DFT (r2SCAN) predicts that a silicon monovacancy near the interface of HfSiO4 with the (001) face of silicon (3.1 Å into the Si from interface 1, upper (001) face of Si against HfSiO4, site bonded to 4 Si, E_F at the Si VBM, vs. Si) (remark: one site in one model; includes a wider rearrangement of the stack; the defect moves or rebonds away from this site; not checked against measurements) has an E_form(q = 0) of 2.36 eV and an E_form(q = -1) of 3.39 eV.
r2SCAN-D4/SMD//B3LYP-D4 gives the Si-H bond cleavage of cluster SiH(GeH3)2-H (SiGe model) by H2O(aq) helped by NH3 (with 3 extra explicit water molecules and 1 M etchant, via an associative route) (remark: this method missed its lab check; no saddle was found, so a constrained structure stands in for it) a relative free energy of TS2 at 25 °C (Si-H cleavage, separated reactants taken as zero) of 93.4 kJ/mol.
DFT (PBEsol) gives wurtzite-structure Al0.75Sc0.25N containing 2.08 at.% zinc and 2.08 at.% hafnium relative to total cations (no applied stress, one quasirandom Al34Sc12HfZnN48 supercell, single-domain homogeneous reversal by way of the h-BN-type structure) (remark: the same calculation in r2SCAN+rVV10 missed its lab check; real films switch at far lower fields) an intrinsic coercive field from the maximum slope of the switching path, forward of 12.7 MV/cm and a theoretical intrinsic coercivity from the steepest slope of the polarization-reversal path, backward of 11.9 MV/cm.
PBE0-D3(BJ)/SMD//B3LYP-D4 gives the reaction HF + SiF3(AsH2) → SiF4 + AsH3 in aqueous solution (1 M undissociated species in pure water, implicit solvent only) (remark: checked against only a few measurements; the continuum hydrates HF too weakly) a reaction Gibbs energy Δ_rG at 25 °C of -80.8 kJ/mol.
DFT (r2SCAN) predicts that Cu on Zn's site in zinc-blende ZnS (space group F-43m) (net spin 1 μB at charge 0 and 0 μB at charge -1) (remark: such barriers missed their lab check, and real ones can be far lower) has a Marcus barrier for valence-band hole capture by the -1 charge state of 0.34 eV.
DFT (PBEsol) predicts that Si migration along the hcp Ru (11-23)[1-100] symmetric tilt GB (remark: the same calculation in r2SCAN missed its lab check) has a relative energy of substitutional Si, referenced to the most stable Si state there of 0.00 eV, a substitutional silicon–ruthenium vacancy pair energy relative to the most stable silicon state there of 1.46 eV and an energy penalty for Si as an interstitial or interstitialcy relative to its most stable state there of 0.77 eV.
r2SCAN with a full core hole predicts that an O atom (of a hydroxyl; neighbours In at 2.17 Å (which has 6 O), In at 2.20 Å (6 O), In at 2.44 Å (6 O); H at 1.020 Å; 1.02 Å from the defect) at interstitial H (charge +1; as a hydroxyl; nearest metals In at 2.5 Å, In at 2.6 Å, In at 2.8 Å, Ga at 2.8 Å and In at 3.1 Å) in amorphous indium gallium oxide with an atomic In:Ga ratio of 2:1 (1 eV line broadening, absolute energy scale set by the measured peak of ZnO) (remark: such values missed their lab check; a learned potential made the glass) has a leading-edge position of the O K-edge XAS at σ_abs = 0.25 Mb of 533.08 eV, an O K-edge XAS centroid (528–548 eV) of 539.21 eV, an E_peak (O K-edge XAS, peak 1 of 2) of 534.7 eV and an absorption peak position E_peak at the O K edge (peak 2 of 2) of 539.8 eV.
r2SCAN ΔSCF on r2SCAN+rVV10 geometries predicts that a surface Hf atom (bonded to 6 O, and to O of the adsorbate; 3.1 Å below the adsorbate-free surface's top heavy atom) beside reacted BuPO3H2 (split into C4H10O3P (on Hf) and H (on O)) on a-HfO2 functionalized with OH at 6.7 groups/nm² (θ = 0.42 nm⁻²) (remark: its lab check passed, but had no case like this; one small patch, and a learned potential made the glass; other products may be lower; less sure for a transition metal in a compound) has a Hf 4f7/2 BE shift from the substrate signal of 0.51 eV, a Hf 4f7/2 initial-state shift vs. the substrate line of 0.39 eV and a final-state (screening) contribution to the Hf 4f7/2 binding energy shift from the substrate line of 0.12 eV.